Simulation summary

## H$_{2}$ adsorbed on the Mo(110) surface precovered with 6.2 × 10^14 Br atoms/cm², cell cross-section 1.12 nm^2
rev-vdW-DF2 results
minimum bond length from adsorbed-species hydrogen to surface molybdenum: 1.92 angstrom
hydrogen–hydrogen bond length in the adsorbate: 0.85 angstrom